DFT results

| Formula | Symmetry | System | Method | Result |
|---|---|---|---|---|
| Zr<sub>6</sub>N<sub>5</sub> | C2/m, no. 12 | - | r²SCAN | relative width of the superconducting gap distribution on the Fermi surface (r2SCAN functional) 69 %; coherence length ξ of the defect-free superconductor 74 nm; clean-limit London penetration depth (r2SCAN) 60 nm; twice the first moment of the Eliashberg function α²F(ω) in r2SCAN 914 meV²; logarithmic moment ω<sub>log</sub> of the Eliashberg spectral function at the r2SCAN level 28.7 meV |
| TaW<sub>2</sub>B | Cmcm, no. 63 | (131)-oriented surface | r²SCAN | workfunction 4.48 eV |
| La<sub>2</sub>Pt<sub>2</sub>O<sub>7</sub> | Fd-3m, no. 227 | - | r²SCAN | net spin moment 0.00 μ_B/atom |
| Ti<sub>3</sub>InN | Pm-3m, no. 221 | - | r2SCAN+rVV10 | cell volume per atom 14.7 Å^3/atom |